When Li<sub>4</sub>Cu<sub>2</sub>SbAs (No. 122) is calculated with r²SCAN, the magnetization M is 0.0 μB/atom.
We ran rev-vdW-DF2 on Bi<sub>2</sub>TeI (No. 166) and found that its magnetization M is 0.0 μB/atom.
When SrSiF<sub>6</sub> (No. 166) is calculated with r²SCAN+rVV10, the magnetization M is 0.0 μB/atom.
We ran r²SCAN on BiCdO<sub>2</sub>Cl (No. 11) and found that its magnetization M is 0.0 μB/atom.